Computed values

interstitial H in amorphous InGaZnO4 of low density (5.24 g/cm³), mean over 3 sites with 2 Zn around the site
functional: HSE06
remark: a learned potential made the glass; not checked against measurements; in r2SCAN it would probably ionise first at some sites; a larger cell would probably lower r2SCAN's barrier at some sites
lowest single-hop barrier (charge -1, from H on metal to a hydroxyl): 1.49 eV